Calculated properties

clean (110) surface of InP following HF adsorption to a coverage of 0.7 molecules/nm², surface unit cell of 1.47 nm² / r2SCAN+rVV10 (remark: from a provisional projection) / mean ICOHP per H–P bond, added H with 1 P neighbours -6.45 eV / mean BO(H–P) by ICOBI, added H bonded to 1 P 0.96